Simulation summary

We ran rev-vdW-DF2 with spin-orbit coupling on a bilayer of PtSSe (Se-Pt-S from the bottom) on PtSSe (S-Pt-Se from the bottom) in AbC AcB stacking (sites lettered from the bottom, anions in capitals) (remark: not checked against measurements) and found that its VB maximum position w.r.t. the vacuum above the slab (at 0.25 of the Γ→K segment) is -6.071 eV, its layer-resolved VBM weight (layer 1, numbered bottom to top) is 56 %, its layer-resolved VBM weight (layer 2, numbered bottom to top) is 44 %, its energy of the conduction band bottom at 0.50 of the Γ-to-M distance, measured from the vacuum level above is -5.190 eV, its layer-resolved CBM weight (layer 1, numbered bottom to top) is 45 % and its layer-resolved CBM weight (layer 2, numbered bottom to top) is 55 %.
When a SnSSe/GaSe van der Waals bilayer in AbbA CaB stacking, upper SnSSe layer with S facing GaSe, Se facing vacuum and Sn in between (stacking written from the bottom layer up, anion sites capitalized, lattice mismatch fully accommodated by strain) is calculated with HSE06 on r2SCAN+rVV10 geometries (remark: not checked against measurements), the VB maximum position w.r.t. the vacuum above the slab (at 0.21 of the Γ→K segment) is -5.956 eV, the layer-resolved VBM weight (layer 1, numbered bottom to top) is 92 %, the layer-resolved VBM weight (layer 2, numbered bottom to top) is 8 %, the CBM energy at the M point referenced to the top-surface vacuum level is -4.914 eV, the layer-resolved CBM weight (layer 1, numbered bottom to top) is 1 % and the layer-resolved CBM weight (layer 2, numbered bottom to top) is 99 %.
We ran r2SCAN on AlGaTe3 quintuple layer of α-In2Se3 type (Te-Ga-Te-Al-Te from the top) (relaxed from a polar starting structure with the fourfold-coordinated metal at the bottom and the sixfold-coordinated one on top) (remark: not checked against measurements; the polar form is unstable; another form is lower than the polar one) and found that its VBM energy with the top-side vacuum level set to zero is -5.422 eV and its vacuum-aligned CBM (top-side vacuum reference) is -5.000 eV.
We ran rev-vdW-DF2 on a bilayer of GaSe-type GaInSe2 (Se-In-Ga-Se from the bottom) on GaSe-type GaInSe2 (Se-Ga-In-Se from the bottom) in AbbA CbbC stacking (stacking notation starts at the bottom, capitals mark anions) (remark: not checked against measurements) and found that its VBM energy with the top-side vacuum level set to zero is -5.662 eV and its vacuum-aligned CBM (top-side vacuum reference) is -4.721 eV.